| crystal | case | theory | remark | integrated IR absorption intensity per cell, summed over both in-plane polarisations [km/mol] |
|---|---|---|---|---|
| α-cristobalite SiO2(101) with 4.9 single silanols per nm² | band of the bend of OH bonded to Hf (mixed with the Hf-O stretch of OH bonded to Hf; torsion of OH bonded to Si; one mode per cell) at the reacting site after the step Hf-O-H* + InMe3 → Hf-O-InMe2* + CH4 (earlier: HfCl4 binds at O-H and loses Cl as HCl, then H2O replaces the grafted group's Cl with OH, releasing HCl (three times)), 1.6 nm² cell | DFT-PBEsol | not checked against measurements; noisy force constants; the product may have lower forms; rough, from few k-points | 210 |